Compound & Case & Method & Remark & Valence band offset (VBM of amorphous SiO2 less that of amorphous HfO2) [eV] & Conduction band offset (CBM of amorphous HfO2 less that of amorphous SiO2) [eV] \\
\hline
HfO2 on Si(001) with a SiO2 interlayer & interface 2, the first interface of SiO2 with HfO2 & DFT (r2SCAN) & one small model of the interface; the same calculation in HSE06 missed its lab check & -0.23 & -1.69 \\